| Crystal | System | Method | Remark | Reaction energy (each species adsorbed separately) [eV] |
|---|---|---|---|---|
| dissociation of adsorbed BH3 into adsorbed BH2 and H on B-precovered Ru(10-15) (11.8 B atoms per nm²) | simulation cell of 1.35 nm² in the surface plane | optB88-vdW//rev-vdW-DF2 | not checked against measurements | -0.19 |
| reaction Si3H8* → SiH3SiH2SiH2* + H* on Si-terminated PtSi(011) (axes b < a < c) precovered with 3.8 CH3 per nm² | simulation cell of 1.58 nm² in the surface plane | rev-vdW-DF2 | not checked against measurements | -1.33 |
| I–H bond scission in adsorbed HI on Ir(111) with an I precoverage of 5.8 × 10^14 cm⁻² | simulation cell of 1.03 nm² in the surface plane | rev-vdW-DF2 | not checked against measurements | -0.91 |
| H atom transfer from adsorbed CH3CH(CH3)NH2 to the Al-terminated Ni2Al3(10-11) surface, leaving CH3CH(CH3)NH* | - | r2SCAN+rVV10//rev-vdW-DF2 | not checked against measurements | -0.96 |